Calculated properties

F⁻ attack on a Ti(OH)F2-OTi(OH)3 cluster representing TiO2 with Ti–O bond rupture in aqueous medium, 3 further explicit waters, etchant at 1 mol/L, a path on which the metal first binds the new group; PBE0-D3(BJ)/SMD//B3LYP-D4 (remark: this method missed its lab check; no saddle was found, so a constrained structure stands in for it; includes the metal's uptake of water; the metal may hold too few waters; forms with a further bridge, which can be much lower, were left out); G_rel of the 3rd TS (Ti-O bond-breaking step, T = 25 °C, zero at isolated reactants): -4.4 kJ/mol
HCl attack on an In(OH)2(H2O)-AsH2 cluster representing InAs with In–As bond rupture in aqueous medium, 3 further explicit waters, etchant at 1 mol/L, its parts already together, a path on which the metal first binds the new group; ωB97M-V/SMD//B3LYP-D4 (remark: this method missed its lab check; in ωB97M-V/SMD it lies below a neighboring minimum, so is no barrier from that side; includes the metal's uptake of water; the metal may hold too few waters); G_rel of the 3rd TS (In-As bond-breaking step, T = 25 °C, zero at isolated reactants): -27.8 kJ/mol
aqueous etch step in which water breaks the Si-O bond of the Al-silicate cluster SiF3-OAl(OH)2(H2O) with the aid of H3PO4, 3 further explicit waters, etchant at 1 mol/L, associative path; r²SCAN-D4/SMD//B3LYP-D4 (remark: this method missed its lab check; in ωB97M-V/SMD it lies below a neighboring minimum, so is no barrier from that side; includes the metal's uptake of water; the metal may hold too few waters; forms with a further bridge, which can be much lower, were left out); ΔG(TS3, H transfer) vs. separated reactants at 25 °C: -42.8 kJ/mol
the aqueous cleavage of the Si-N bond of Si(CH3)(OH)2-NHSiH3 (a cluster model of SiCN) by HF2⁻ with NH4⁺, 3 further explicit waters, etchant at 1 mol/L, its parts already together, associative path; ωB97M-V/SMD//B3LYP-D4 (remark: this method missed its lab check; in ωB97M-V/SMD it lies below a neighboring minimum, so is no barrier from that side); G_rel of the 3rd TS (Si-N bond-breaking step, T = 25 °C, zero at isolated reactants): 12.8 kJ/mol
oxidative attack of aqueous H2O2, accompanied by the H3O⁺ ion, on the Ge–Si bond of the Ge(SiH3)(OH)2-SiH3 cluster representing SiGe, 3 further explicit waters, etchant at 1 mol/L, its parts already together, multistep oxidation; r²SCAN-D4/SMD//B3LYP-D4 (remark: this method missed its lab check); Gibbs energy of the third transition state relative to the separated reactants (2 Ge-O bonds form, O-O breaks and 2 H transfers, 25 °C): 25.1 kJ/mol
the aqueous cleavage of the Si-O bond of Si(NH2)(OH)2-OSiH3 (a cluster model of silicon oxynitride) by OH⁻ with N(CH3)4⁺, 3 further explicit waters, etchant at 1 mol/L, its parts already together, associative path; PBE0-D3(BJ)/SMD//B3LYP-D4 (remark: this method missed its lab check; in ωB97M-V/SMD it lies below a neighboring minimum, so is no barrier from that side); ΔG(TS3, H transfer) vs. separated reactants at 25 °C: -6.8 kJ/mol
the aqueous cleavage of the Si-P bond of SiH2(OH)-PH2 (a cluster model of phosphorus-doped silicon) by F⁻ with NH4⁺, 3 further explicit waters, etchant at 1 mol/L, its parts already together, associative path; PBE0-D3(BJ)/SMD//B3LYP-D4 (remark: this method missed its lab check; in ωB97M-V/SMD it lies below a neighboring minimum, so is no barrier from that side); ΔG(TS3, H transfer) vs. separated reactants at 25 °C: 24.4 kJ/mol
HF attack on a WO2(OH)-OWO2OH cluster representing WO3 with W–O bond rupture in aqueous medium, 2 further explicit waters, etchant at 1 mol/L, a path on which the metal first binds the new group; ωB97M-V/C-PCM//B3LYP-D4 (remark: this method missed its lab check; no saddle was found, so a constrained structure stands in for it; includes the metal's uptake of water; the metal may hold too few waters; forms with a further bridge, which can be much lower, were left out); G_rel of the 3rd TS (W-O bond-breaking step, T = 25 °C, zero at isolated reactants): -12.3 kJ/mol
HF2⁻-mediated Al–N bond scission in the AlN model cluster Al(OH)F(H2O)-NHAl(OH)2(H2O) in water, 3 further explicit waters, etchant at 1 mol/L, a path on which the metal first binds the new group; ωB97M-V/C-PCM//B3LYP-D4 (remark: this method missed its lab check; no saddle was found, so a constrained structure stands in for it; includes the metal's uptake of water; the metal may hold too few waters; forms with a further bridge, which can be much lower, were left out); G_rel of the 3rd TS (Al-N bond-breaking step, T = 25 °C, zero at isolated reactants): -41.5 kJ/mol
aqueous cleavage of the Si-Si bond of SiH2(NH2)-SiH3 (a cluster model of silicon-rich nitride) by water, 3 further explicit waters, in pure water, associative path; DLPNO-CCSD(T)/CBS//B3LYP-D4 plus ωB97M-V/SMD solvation (remark: this method missed its lab check; in ωB97M-V/SMD it lies below a neighboring minimum, so is no barrier from that side); ΔG(TS3, H transfer) vs. separated reactants at 25 °C: 57.9 kJ/mol
the aqueous cleavage of the Ge-Ge bond of Ge(GeH3)(OH)2-GeH3 (a cluster model of germanium) by HF2⁻, 6 further explicit waters, etchant at 1 mol/L, associative path; r²SCAN-D4/SMD//B3LYP-D4 (remark: this method missed its lab check; in ωB97M-V/SMD it lies below a neighboring minimum, so is no barrier from that side); ΔG(TS3, H transfer) vs. separated reactants at 25 °C: 95.5 kJ/mol